Computed values

crystal; space group; system; method; result
Se₅S₃; P1, no. 1; at 8 GPa; HSE06+D3; calculated E_g 1.38 eV
ordered In₀.₆Ga₀.₄P; I4̄m2, no. 119; -; GFN1-xTB (tight binding); "elastic constant C44 39.59 GPa; Voigt-Reuss-Hill Poisson ratio ν_VRH 0.312; Vickers hardness H_V from an empirical formula 4.675 GPa; longitudinal wave speed c_L in a polycrystal 5.113 km/s; speed of sound (shear waves, polycrystal) 2.675 km/s; Θ_D (elastic) 306.7 K"